Sr3Ca2ZnN3Cl3 [Cm] by vdW-DF-cx => ΔH_mix relative to SrCaNCl (R3m) and SrZnNCl (R3m) -39.02 meV/atom